Task: estimate the LAK on r2SCAN geometries result for a Zn atom (bonded to 4 O; 3.98 Å from the defect) at an O vacancy holding one H (charge +1; as H on metal; the missing O was bonded to 1 In, 1 Ga and 2 Zn; nearest metals Zn at 2.0 Å, Zn at 2.0 Å, Ga at 2.2 Å, In at 2.9 Å and Zn at 3.1 Å) in amorphous multicomponent oxide with In, Ga and Zn cations in a mole ratio of 2:1:2 (remark: such values missed their lab check; a learned potential made the glass; includes a lasting rearrangement of the glass).
Answer: QCC C_Q for Zn-67 -16.9 MHz